Simulation summary

* Pb5S2Se3 in C2/m, neutral Pb-on-S antisite, 30-atom cell, from the pure elements: PBEsol formation energy 3.1 eV
* CdAl4Sb3AsSe in Pm, No. 6: B1WC onset of strong absorption (10 per μm) 2.805 eV, reflectance at 589 nm 31.06 %, refractive index at 589 nm 3.514, extinction coefficient at 589 nm 0.109, refractive index at 193 nm 1.301, extinction coefficient at 193 nm 2.633